Calculated properties

| formula | case | method | remark | result |
|---|---|---|---|---|
| alpha-aluminum oxide | Ru_Al center | r2SCAN with HSE06 band edges | such peaks were too low in GaN | emission maximum assuming radiative hole capture by a center of charge -1 3.38 eV |
| gaseous MoOS2 | name: oxodisulfidomolybdenum | ωB97M-V//ωB97X-D3(BJ) | - | proportion of S 3p character in the vertically ionised molecular orbital 96 %; root-mean-square (RMS) radius of the orbital from which the electron is removed in vertical ionization 2.1 angstrom |
| reaction HBr* → Br* + H* on Si-terminated C54-TiSi2(111) precovered with 18.4 Si per nm² | 1.36 nm² cell | harmonic transition-state theory on r2SCAN+rVV10//rev-vdW-DF2 | the same calculation in rev-vdW-DF2 missed its lab check on clean surfaces' barriers; the surface itself rearranges; the layer rearranges into a lower form than its reference; the layer is metastable; a lower path, on which other bonds change too, may exist | log10 of the reaction probability per gas-surface collision at 300 °C 0.0 |
| amorphous InGaZnO₄ surface with OH at an areal density of 6.9 nm⁻² | surface Ga atom (bonded to 3 O, and to Cl of the adsorbate; 1.1 Å below the adsorbate-free surface's top heavy atom) beside reacted MoO2Cl2 (split into ClMoO2 (on O) and Cl (on Ga)), coverage 0.86 per nm² | PBEsol ΔSCF on r2SCAN+rVV10 geometries | its lab check passed, but had no case like this; one small patch, and a learned potential made the glass; the surface is metastable, as it has a lower form; its calibration, in a metal, may not carry over; other products may be lower | Ga 2p3/2 binding energy (referenced to the vacuum level of the adsorbate-free surface, calibrated to one measured line) 1122.27 eV |
| dangling bond on an N atom bonded to two Ga and one Al, near Si₃N₄/polar-Al₀.₂₅Ga₀.₇₅N interfaces | 1.0 Å into the Al0.25Ga0.75N from interface 2, the N face, (000-1), of Al0.25Ga0.75N against Si3N4 | TASK | one site in one model; a metastable level in HSE06; the defect moves or rebonds away from this site; a nearby site is lower; a lower state of another sort isn't counted; the same calculation in HSE06 failed its lab check on Si and SiC | (+1/0) charge transition level above the VBM of Al₀.₂₅Ga₀.₇₅N 1.32 eV; (0/-1) charge transition level above the VBM of Al₀.₂₅Ga₀.₇₅N 0.76 eV |
| vacuum-separated HfO₂ (111) slab containing 5 cation planes and constructed from the nonpolar orthorhombic structure (space group Pbcn) | indexed on a 4.9 × 5.7 × 5.2 Å cell, in-plane lattice relaxed, with areas as cut, bare | r2SCAN+rVV10 | this method missed its lab check; the film left that phase as it relaxed, and what it became depends on the search | interlayer relaxation between cation layers 1 and 2 relative to the bulk (numbered from the surface, averaged over both faces) -6.5 %; interlayer relaxation between cation layers 2 and 3 relative to the bulk (numbered from the surface, averaged over both faces) -5.8 % |
| the gas-phase reaction [AlHMe2]2 → 2 AlHMe2 | - | r2SCAN-D4//PBE0-D3(BJ) | not checked against measurements | dissociation enthalpy ΔH at 298 K 155.1 kJ/mol |
| bare Ir(111) | surface Ir atom (bonded to 9 Ir, and to N of the adsorbate; 0.3 Å above the adsorbate-free surface's top heavy atom) beside reacted NF3 (split into FN (on Ir) and 2 × F (on Ir)), coverage 0.98 per nm² | r2SCAN+rVV10 | other products may be lower | minimum Ir–Ir bond length 2.73 angstrom; max. Ir-Ir bond distance 2.89 angstrom; Ir–N(ads) bond length 1.79 angstrom |
| vapor-phase conversion of AlH(CH₃)₂ and NH₂ into Al(CH₃)₂ and NH₃ by an abstraction mechanism | - | transition-state theory with Eckart tunneling on CCSD(T)//ωB97X-D3(BJ) | this method's rates of abstraction were about tenfold off measurements; in ωB97M-V at 300 °C it's limited by collisions, so only an upper bound; overstated, as the saddle lies below the reactants | log10 of the high-pressure-limit rate constant (cm³ molecule⁻¹ s⁻¹) at 100 °C -9.2; log10 of the high-pressure-limit rate constant (cm³ molecule⁻¹ s⁻¹) at 200 °C -9.2; log10 of the high-pressure-limit rate constant (cm³ molecule⁻¹ s⁻¹) at 300 °C -9.1; log10 of the high-pressure-limit rate constant (cm³ molecule⁻¹ s⁻¹) at 400 °C -9.1 |
| amorphous-phase Hf₂Si₂O₅N₂ | reaction Hf-O + HF → Hf-F + H-O of one molecule with one Hf-O bond, at one 2.04 Å bond picked for a low transition state, with the attacked Hf bonded to 2 N and 3 O, and the leaving O to 3 Hf at angles of 100° and 143° to the bond | r2SCAN on r2SCAN+rVV10 geometries | barely checked against measurements; a learned potential made the glass; probably about 0.2 eV too low, to judge by coupled cluster on molecules; the search is unsure in glasses with a metal; the attacked bond doesn't fully break | transition-state energy relative to the gas-phase molecule and pristine glass -0.60 eV; energy barrier relative to the most stable pre-reaction complex at the bond 0.11 eV |
| N3≡Si• dangling bond near the Si₃N₄/GaN polar-face interfaces | 1.0 Å into the amorphous Si3N4 from interface 2, the N face, (000-1), of GaN against Si3N4, total charge 0, reaction: Si-H + H2O → Si-OH + H2 | r²SCAN | one path at one site in one model; not checked against measurements | E_rel of the initial state (ref. charge-neutral passivated site alone and free H₂O) -0.18 eV; transition-state energy relative to the isolated neutral passivated site and gas-phase H₂O 1.65 eV; final-state energy relative to the isolated neutral passivated site and gas-phase H₂O 0.14 eV |
| initially clean NiAl(110) after adsorption of 26.0 H atoms per nm² | 0.92 nm² cell | r2SCAN+rVV10 | a rebuilt layer, which a real surface needn't reach | Bader charge before modification (mean), lifted surface Al bonded to 4 added H 1.51 e; mean Bader charge of lifted surface Al bonded to 4 H from the added atoms, after modification 2.31 e; average length on the unmodified surface of the back bonds to Ni that stay intact, for surface Al later lifted and bonded to 4 added H 2.482 angstrom; d_avg of uncleaved aluminum–nickel back bonds once the surface is modified (lifted surface Al carrying 4 added H) 2.414 angstrom |
| dissociative attachment process e + Cl₂O → Cl + ClO⁻ in the gas phase | - | ωB97M-V//ωB97X-D3(BJ) | not checked against measurements | thermodynamic threshold energy at 0 K -0.74 eV |
| alpha-arsenic selenide | Al_As center, on the 4e site with 3 Se neighbours at a mean 2.42 Å | HSE06 | a further charge may be stable; a charge may not be stable | most positive thermodynamically stable charge state 0.00 e |
| amorphous SiO₂ surface with OH at an areal density of 4.1 nm⁻² | C atom (in a molecule with no bond to the surface; bonded to 3 H and N; one of 2 alike) of intact adsorbed HNMe2, coverage 0.69 per nm² | HSE06 ΔSCF on r2SCAN+rVV10 geometries | not checked against measurements; one small patch, and a learned potential made the glass; the surface is metastable, as it has a lower form; at best metastable, as a reacted form is lower | core-level C 1s binding-energy shift (relative to C bonded to 3 H and N in gaseous HNMe2) 0.06 eV |
| *CH₂CHCHCH₂O + *O → *CH₂CHCHCHO + *OH on Ru(0001) | - | r2SCAN+rVV10//rev-vdW-DF2 | the same calculation in rev-vdW-DF2 missed its lab check | activation energy Ea (reference: reactants adsorbed separately) 1.76 eV |